Computed values

compound & space group & case & functional & remark & result \\
\hline
hafnium titanium zirconium oxide HfTiZr$_2$O$_8$ & P$\bar{4}$2m & neutral oxygen-site vacancy (VO) (4-fold site), 24-atom cell & HSE03 & - & calculated widest gap near the Fermi level 2.864 eV; calculated gap between filled and empty levels 1.647 eV \\
potassium sodium chloride KNa$_4$Cl$_5$ & C2/m & neutral oxygen interstitial defect (O$_\text{i}$), 30-atom cell, from the pure elements & DFT-LDA & doubtful: it includes the strain energy of another functional's geometry & formation energy 0.73 eV \\
MnBi2Se2Te2 & R3m & sheet, 1 layer & vdW-DF & doubtful & electron affinity 3.70 eV \\
potassium gold sulfide KAuS & Cmcm & (100)-oriented surface, 12.5 Å film & HSE06@PBE & - & ionization energy 5.13 eV \\